pristine Pt(111) surface, etch step CF4(g) → CF3 (on 1 Pt) + F (on 1 Pt) (CF4 breaking its C-F bond), in-plane supercell area: 1.07 nm2 / r²SCAN+rVV10 (remark: its electronic state is in doubt) / transition-state Bader charge of the reacting C atom 2.12 e / transition-state Bader charge of the reacting F atom -0.58 e